Calculated properties

* ZrTlLiCl$_6$ in P$\bar{3}$1c: r2SCAN+rVV10 theoretical smallest direct gap 3.26 eV, theoretical E$_g$^SOC 3.03 eV
* PdCuAgF$_6$ in P4$_2$nm: r2SCAN meta-GGA theoretical band gap E$_g$ 0.1 eV